DFT results

## amorphous InGaZnO₄ with a low mass density of 5.53 g cm⁻³, O atom (of a hydroxyl; neighbours Zn at 1.99 Å (which has 4 O), Ga at 2.07 Å (5 O), In at 2.22 Å (3 O); H at 0.970 Å; 0.97 Å from the defect) at interstitial H (charge -1; as a hydroxyl; nearest metals Zn at 2.5 Å, Ga at 2.6 Å, In at 2.7 Å, Zn at 2.8 Å and Ga at 3.0 Å)
DFT (r2SCAN) results
remark: such values missed their lab check; a learned potential made the glass; the structure isn't a minimum in HSE06; metals trap two of the electrons, and in HSE06 such forms are almost never as stable as charge +1; includes a lasting rearrangement of the glass
quadrupole coupling C_Q of ¹⁷O: -6.46 MHz
field-gradient asymmetry η: 0.27